Relaxed structures from a DFT study of the aqueous equilibrium [WO2(C2HO4)(C2H2O4)(OH)(H2O)] ⇌ [WO2(C2HO4)(C2O4)(H2O)]⁻ + H2O + H⁺; ligand, in any protonation state: oxalate

They can include metastable forms and fragments. Learned potentials proposed many of the starting structures.

A dissolved species (4 C, 3 H, 11 O and 1 W atoms, charge -1, singlet), relaxed in B3LYP-D4 in a continuum of water:
19
pbc="F F F"
W 0.052 0.682 1.371
O 1.655 -3.644 0.727
C 0.963 -3.317 -0.207
O 0.754 -4.091 -1.256
C 0.237 -1.948 -0.286
O 0.461 -1.185 0.729
O -0.463 -1.703 -1.259
O -0.436 2.633 1.197
C -0.11 3.344 0.142
O -0.359 4.522 0
C 0.645 2.498 -0.925
O 0.816 1.278 -0.535
O 1.014 2.988 -1.98
O -1.158 0.359 2.57
O 1.512 0.866 2.271
O -1.72 0.449 -0.14
H 0.163 -3.639 -1.895
H -1.488 -0.236 -0.807
H -2.539 0.144 0.282

A dissolved species (4 C, 1 H, 10 O and 1 W atoms, charge -1, singlet), relaxed in B3LYP-D4 in a continuum of water:
16
pbc="F F F"
W -0.118 -0.986 1.093
O 1.24 0.269 -0.435
C 1.394 1.429 -0.076
O 2.108 2.287 -0.736
C 0.7 1.884 1.228
O 0.021 0.918 1.774
O 0.811 3.017 1.641
O -1.5 -0.133 -0.301
C -1.803 -0.792 -1.371
O -2.571 -0.446 -2.253
C -1.059 -2.157 -1.43
O -0.27 -2.334 -0.391
O -1.197 -2.954 -2.332
O 1.401 -1.619 1.637
O -1.267 -1.545 2.246
H 2.11 3.162 -0.293

A dissolved species (4 C, 3 H, 11 O and 1 W atoms, charge -1, singlet), relaxed in B3LYP-D4 in a continuum of water:
19
pbc="F F F"
W 0.664 1.249 1.342
O 1.948 -0.304 1.674
C 2.727 -0.784 0.74
O 3.531 -1.682 0.894
C 2.51 -0.067 -0.624
O 1.609 0.855 -0.543
O 3.148 -0.378 -1.618
O -1.755 -3.022 -0.538
C -2.191 -1.952 -0.885
O -3.214 -1.828 -1.712
C -1.56 -0.635 -0.376
O -0.575 -0.674 0.349
O -2.159 0.439 -0.788
O -0.348 0.839 2.692
O 1.661 2.541 1.893
O -0.636 2.212 0.242
H -0.273 2.821 -0.425
H -3.434 -0.892 -1.886
H -1.655 1.262 -0.431

A dissolved species (4 C, 3 H, 11 O and 1 W atoms, charge -1, singlet), relaxed in B3LYP-D4 in a continuum of water:
19
pbc="F F F"
W 0.041 0.46 0.481
O -1.787 -0.34 -0.076
C -2.594 -0.936 0.756
O -3.684 -1.393 0.474
C -1.981 -0.989 2.167
O -0.804 -0.442 2.177
O -2.545 -1.487 3.124
O 1.844 1.128 -0.369
C 1.949 1.458 -1.623
O 2.952 1.885 -2.162
C 0.617 1.23 -2.358
O -0.288 0.768 -1.544
O 0.452 1.454 -3.541
O 0.645 -1.598 -0.273
O 1.443 0.108 1.757
O -0.495 2.017 0.907
H 0.341 -1.893 -1.148
H 1.582 -1.847 -0.198
H 2.312 0.416 1.448

A dissolved species (4 C, 3 H, 11 O and 1 W atoms, charge -1, singlet), relaxed in B3LYP-D4 in a continuum of water:
19
pbc="F F F"
W -0.18 -0.925 1.734
O 1.32 -1.631 0.508
C 1.078 -2.435 -0.49
O 1.918 -2.908 -1.232
C -0.44 -2.733 -0.637
O -1.135 -2.124 0.269
O -0.873 -3.463 -1.514
O -0.892 1.957 -2.527
C -0.125 2.38 -1.695
O 0.552 3.51 -1.757
C 0.151 1.595 -0.395
O -0.435 0.529 -0.219
O 0.992 2.136 0.422
O 0.892 0.385 2.249
O -0.088 -2.082 3.001
O -1.914 -0.22 2.076
H 0.349 3.983 -2.589
H 1.073 1.521 1.249
H -2.243 0.525 1.547

A dissolved species (4 C, 1 H, 10 O and 1 W atoms, charge -1, singlet), relaxed in B3LYP-D4 in a continuum of water:
16
pbc="F F F"
W -0.606 0.775 -0.022
O -0.152 0.616 -1.952
C 0.042 -0.551 -2.553
O 0.312 -0.672 -3.723
C -0.131 -1.745 -1.57
O -0.435 -1.335 -0.384
O 0.012 -2.897 -1.943
O -0.51 0.401 1.942
C 0.636 0.218 2.567
O 0.76 -0.011 3.746
C 1.831 0.338 1.578
O 1.408 0.605 0.375
O 2.984 0.198 1.927
O -2.442 0.437 0.007
O -0.602 2.48 -0.085
H -3.107 1.145 0.089

A dissolved species (4 C, 3 H, 11 O and 1 W atoms, charge -1, singlet), relaxed in B3LYP-D4 in a continuum of water:
19
pbc="F F F"
W 1.408 0.475 -0.916
O 1.641 -0.461 0.911
C 1.248 0.107 2.017
O 1.365 -0.356 3.135
C 0.61 1.496 1.746
O 0.193 2.212 2.635
O 0.605 1.777 0.473
O -0.566 -0.435 -0.838
C -1.486 -0.683 0.005
O -1.501 -0.424 1.21
C -2.733 -1.404 -0.583
O -2.843 -1.721 -1.745
O -3.673 -1.642 0.317
O 0.573 1.475 -2.279
O 2.948 1.202 -0.92
O 1.817 -1.16 -1.76
H -3.365 -1.299 1.184
H 1.018 2.251 -2.661
H 2.741 -1.408 -1.933

A dissolved species (4 C, 1 H, 10 O and 1 W atoms, charge -1, singlet), relaxed in B3LYP-D4 in a continuum of water:
16
pbc="F F F"
W -0.369 1.273 -0.095
O 1.118 -3.098 -0.716
C 1.086 -2.472 -1.751
O 1.418 -2.937 -2.942
C 0.632 -0.991 -1.829
O 0.307 -0.526 -0.653
O 0.603 -0.389 -2.882
O -0.345 0.25 1.708
C -0.737 0.836 2.808
O -0.755 0.34 3.915
C -1.198 2.295 2.535
O -1.078 2.596 1.265
O -1.611 3.036 3.4
O -1.685 1.409 -1.197
O 0.918 2.248 -0.69
H 1.696 -3.871 -2.874

A dissolved species with 12 outer waters (4 C, 27 H, 23 O and 1 W atoms, charge -1, singlet), relaxed in B3LYP-D4 in a continuum of water:
55
pbc="F F F"
W -1.796 0.489 1.355
O 0.13 -3.654 2.262
C 0.088 -3.404 1.07
O 0.796 -4.049 0.185
C -0.88 -2.329 0.524
O -1.156 -1.404 1.394
O -1.331 -2.418 -0.606
O -2.194 2.242 0.42
C -1.599 2.579 -0.69
O -1.839 3.6 -1.313
C -0.565 1.52 -1.154
O -0.471 0.55 -0.323
O 0.059 1.631 -2.206
O -3.307 0.403 2.213
O -0.685 1.093 2.527
O -3.014 -0.283 -0.462
H 0.828 -3.665 -0.789
H -2.587 -1.1 -0.801
H -3.941 -0.522 -0.197
O 1.987 3.815 -2.059
H 1.569 2.96 -2.262
H 1.309 4.464 -2.361
O 0.947 3.474 0.598
H 1.358 3.643 -0.275
H 1.477 2.74 0.982
O 2.477 1.438 1.735
H 2.336 0.538 1.337
H 3.418 1.622 1.604
O 4.345 -2.527 1.141
H 4.06 -3.47 1.059
H 5.016 -2.406 0.453
O 1.129 -3.234 -2.174
H 0.346 -3.357 -2.733
H 1.325 -2.262 -2.206
O 2.072 -1.021 0.656
H 2.885 -1.56 0.793
H 2.007 -0.89 -0.313
O 3.324 -5.079 1
H 2.42 -4.846 0.706
H 3.685 -5.627 0.287
O -5.438 -0.625 0.663
H -4.956 -0.301 1.45
H -5.691 -1.536 0.88
O -3.704 5.393 -0.133
H -3.809 6.116 -0.77
H -3.064 4.783 -0.556
O -0.195 5.395 -2.757
H -0.393 5.37 -3.706
H -0.81 4.748 -2.355
O 1.817 -0.6 -2.134
H 1.213 0.167 -2.255
H 2.615 -0.389 -2.643
O -1.418 -2.403 4.319
H -0.907 -2.783 3.575
H -1.289 -3.028 5.046

A dissolved species with 12 outer waters (4 C, 27 H, 23 O and 1 W atoms, charge -1, singlet), relaxed in B3LYP-D4 in a continuum of water:
55
pbc="F F F"
W -0.654 1.84 1.209
O -0.371 -2.835 1.168
C -0.557 -2.374 0.056
O -0.502 -3.095 -1.028
C -0.988 -0.901 -0.138
O -0.645 -0.121 0.847
O -1.64 -0.583 -1.117
O -0.824 3.782 0.713
C -0.509 4.226 -0.484
O -0.562 5.386 -0.829
C -0.051 3.074 -1.422
O -0.054 1.938 -0.818
O 0.274 3.265 -2.586
O -1.681 1.924 2.624
O 0.949 1.938 1.86
O -2.609 1.728 0.031
H -0.42 -2.57 -1.921
H -2.566 1.007 -0.632
H -3.388 1.544 0.624
O 0.025 -2.052 -3.281
H 0.928 -2.466 -3.289
H 0.217 -1.086 -3.251
O 2.534 -3.041 -2.778
H 2.513 -2.365 -2.061
H 2.27 -3.872 -2.324
O -0.368 0.304 4.675
H -0.884 0.854 4.056
H -1.027 -0.081 5.272
O 1.992 -1.056 -0.948
H 1.741 -0.316 -1.532
H 2.303 -0.681 -0.091
O -1.023 3.854 4.66
H -1.246 3.207 3.963
H -0.633 3.314 5.365
O 2.846 3.347 0.117
H 2.228 2.866 0.697
H 2.837 2.843 -0.709
O -4.418 1.418 1.976
H -3.648 1.54 2.564
H -4.717 0.509 2.139
O 1.107 -1.6 3.258
H 0.57 -0.934 3.747
H 0.497 -1.976 2.594
O 1.421 -5.213 -1.372
H 1.893 -5.423 -0.552
H 0.699 -4.615 -1.098
O 1.116 0.522 -3.202
H 1.748 0.548 -3.936
H 0.806 1.445 -3.097
O 2.794 -0.214 1.563
H 2.379 0.666 1.621
H 2.244 -0.753 2.184
O -1.58 -2.834 -5.418
H -1.022 -2.559 -4.655
H -2.345 -3.272 -5.016
